First-principles data

Si(110):H with one Si–H bond per top-layer atom, reaction Si-H* + Ge2H6 → Si-GeH2(GeH3)* + H2, 1.25 nm² supercell by r2SCAN+rVV10 → product-state length of the newly formed Ge–Si bond 2.40 angstrom